Calculated properties

| crystal | symmetry | system | theory | remark | result |
|---|---|---|---|---|---|
| PtSi (platinum silicide) | P2_13 | - | GGA-PBE | - | wavenumber of the lowest-lying optical phonon at the Brillouin zone centre (negative if imaginary) 50.88 cm⁻¹ |
| Hf2Si4C3Ge3 | P3m1 | - | rev-vdW-DF2 | - | N(E) within ~0.4 eV of EF 0.419 states/eV per atom |
| LiMn2O4 (lithium manganate) | Fd-3m | - | RPBE | - | total magnetic moment per atom 0.71 Bohr magnetons per atom |
| Bi2Sr2MgCu2O8 | I4/mmm | at 3 GPa | PBE+D3(BJ) | - | lattice constant a 3.671 angstrom; length of lattice vector c 29.88 angstrom; calculated density 7.197 g/cc; mean distance to the closest neighbouring atom 2.133 angstrom; shortest Cu nearest-neighbour distance 1.836 angstrom; maximum distance from Cu to its first-shell neighbors 1.836 angstrom |
| LaCo3Pb2 | P6/mmm | under 3 GPa pressure | optB88-vdW | doubtful | N(E) within ~0.2 eV of EF 0.633 states/eV per atom |
| Hf3ZrO8 | Pmm2 | - | r2SCAN+rVV10 | doubtful: the result may have an error that comes from the set-up or the analysis | electron effective mass 1.04 m₀ |
| Ru5Ni | P-6m2 | - | MACE-MPA-0 (machine-learned potential) | - | bulk elastic modulus 304 GPa |
| BaAl2HfO6 | R32 | under 12 GPa pressure | GGA-PBEsol | - | calculated Eg (direct) 3.269 eV |